Task: estimate the r2SCAN-L result for CoRuZrSi2 (#119).
Answer: formation enthalpy -0.71 eV/atom

Q: What does PET-OMat-S (machine-learned potential) give for D019 Mn3Ge (+1.2% biaxial strain in the (11-20) plane) (remark: without LO-TO splitting)?
A: The highest-frequency Γ mode without LO–TO splitting is 289 cm⁻¹.

Q: What does PBEsol give for tetragonal rutile vanadium(IV) oxide (on the lattice of CrO2)?
A: The theoretical electronic band gap is 0.00 eV.
When unstrained VO2 (monoclinic M1, P21/c) is measured, the optical gap is 0.6 eV (insulating phase).

Task: estimate the optB86b-vdW result for YRu2GeSi (I4mm) (remark: without LO-TO splitting).
Answer: highest-frequency Γ mode without LO–TO splitting 396 cm⁻¹

Task: estimate the PBEsol result for AuCa2Sr (#99).
Answer: volume per atom 33.4 Å3/atom

Q: What does PET-OMAD-S (machine-learned potential) give for Ag3SbTe3 (#161)?
A: The bulk modulus B_0 is 37 GPa.

Task: estimate the PBEsol result for In2PAs (Pmn21).
Answer: volume per atom 26.7 Å3/atom

Task: estimate the r2SCAN0 result for Zn2Cd2S3Se (#35) (+1.2% uniaxial strain along [010]).
Answer: theoretical electronic band gap 3.16 eV